Simulation summary

compound & symmetry & system & method & result \\
\hline
monoclinic SnPtS₂Se₂ & C2/m & - & PET-MAD-S 1.6+D3(BJ) (machine-learned potential) & minimum optical phonon frequency ω_min at the Γ point (imaginary modes negative) 87.84 cm^-1 \\
Ta₂C & - & (101̄0) slab, t ≈ 11 Å, outermost Ta atoms replaced with W & DFT (PBEsol) & average DOS within approximately ±0.2 eV of the Fermi level 0.573 states/eV per atom \\
rhombohedral NaBiS₂ & R3̄m & (112̄0) surface, 16.1 Å thick film & DFT (PBEsol) & conduction band minimum below the vacuum level 3.36 eV \\
tetragonal Li₄NH & I4₁/a & (001) surface, 9.8 Å thick film & PBE0@PBE & calculated direct gap E_g,dir 2.767 eV \\